Simulation summary

* α-quartz silicon(IV) oxide in P3_221, #154, carbon replacing silicon neighboring carbon replacing silicon, charge +1, C1 symmetry, local vibrational mode: the 2nd highest of 5: RPBE at r2SCAN's lattice (remark: its lab check passed, but had no case like this) harmonic vibrational frequency 1499 cm⁻¹
* clean Si(001)-2×1, band of the symmetric Si-H stretch of SiH3 bonded to Ge (one mode per cell) at the reacting site after the step SiH4(g) → SiH3* + H* (at neighbouring atoms of two dimers in one row (bare Ge and bare Ge)), 2.4 nm² cell: DFT-PBEsol (remark: the product may have lower forms) harmonic frequency 2139 cm⁻¹